Crystal & Symmetry & Case & Method & Volume per atom [A^3/atom] \\
\hline
Na$_2$PtS$_2$ & Immm & - & WC & 20 \\
LaPtAuIn & R3m & - & PBEsol & 22 \\
WRu4Al3 & Pmmm & - & SevenNet-0 (machine-learned potential) & 14 \\
TiSnPtSe6 & P3m1 & +3.6% biaxial strain in the (0001) plane & rev-vdW-DF2 & 24 \\